1. LuScTa2O8 in Cm, -3% [100] uniaxial strain, lateral dimensions fixed: DFT (PBE) strain-induced change in total energy 10.72 meV per atom, uniaxial stress (+ tensile, − compressive) -7.589 GPa
2. Al2B3N4P in Imm2, [001], [100] shear strain component = +2.25%: MACE-MPA-0+D3(BJ) (machine-learned potential) strain-induced change in total energy 2.049 meV per atom, shearing stress (τ) 3.343 GPa
3. tetragonal PbTiO3 in P4mm, under biaxial strain of +3.6% in the (100) plane, other dimensions fixed: DFT (PBEsol) strain-induced change in total energy 18.08 meV per atom, mean in-plane stress σ∥ (positive = tensile) 6.101 GPa
4. SnSi5Ge6 in Cm, ε_[100] = +2.4%, uniaxial: DFT (PBE) strain-induced change in total energy 5.405 meV per atom, uniaxial stress (+ tensile, − compressive) 3.144 GPa
5. wurtzite InSb in P63mc, biaxial ε∥ = +1%, (0001) plane: r2SCAN meta-GGA strain-induced change in total energy 2.061 meV per atom, mean in-plane stress σ∥ (positive = tensile) 0.915 GPa
6. Sn2SiGeSe8, sheet, +2.4% biaxial strain in its plane: DFT (PBE) strain-induced change in total energy 11.60 meV per atom, average in-plane stress (tensile positive) 1.847 N/m
7. SnGeSb4Se8 in Cm, +1.5% biaxial strain in the (010) plane: r2SCAN meta-GGA strain-induced change in total energy 1.701 meV per atom, mean in-plane stress σ∥ (positive = tensile) 0.621 GPa
8. SnSiTe in P4/nmm, under biaxial strain of +2.4% in the (001) plane, other dimensions fixed: rev-vdW-DF2 (remark: doubtful) strain-induced change in total energy 10.88 meV per atom
9. In6Se7 in P21/m, ε_[010] = -0.8%, uniaxial: r2SCAN meta-GGA strain-induced change in total energy 0.359 meV per atom, uniaxial stress (+ tensile, − compressive) -0.517 GPa
10. CdZnCl4, freestanding sheet, under an in-plane biaxial strain of +3%: DFT (PBE) strain-induced change in total energy 8.183 meV per atom, average in-plane stress (tensile positive) 1.187 N/m
11. InGaSc2N4 in R3m, biaxial ε∥ = -1.5%, (0001) plane: CHGNet 0.3.0 (machine-learned potential) strain-induced change in total energy 3.719 meV per atom, mean in-plane stress σ∥ (positive = tensile) -2.845 GPa
12. In7GaAs6Sb2 in Pm, biaxial ε∥ = +1.6%, (100) plane: PET-OMat-S (machine-learned potential) strain-induced change in total energy 4.294 meV per atom, mean in-plane stress σ∥ (positive = tensile) 1.379 GPa
13. SnSiO4 in P2, +0.75% uniaxial strain along [010]: DFT (PBEsol) strain-induced change in total energy -0.029 meV per atom, uniaxial stress (+ tensile, − compressive) 0.231 GPa
14. Li2TaNbO6 in C2, biaxial ε∥ = -0.5%, (100) plane: DFT (PBEsol) strain-induced change in total energy 0.437 meV per atom, mean in-plane stress σ∥ (positive = tensile) -0.689 GPa
15. 4H-ZnS in P63mc, biaxial ε∥ = +3.6%, (0001) plane: SevenNet-0 (machine-learned potential) strain-induced change in total energy 21.40 meV per atom, mean in-plane stress σ∥ (positive = tensile) 4.483 GPa
16. MgZn2O3 in Cm, under biaxial strain of +1.6% in the (001) plane, other dimensions fixed: DFT-LDA (remark: doubtful) strain-induced change in total energy 5.721 meV per atom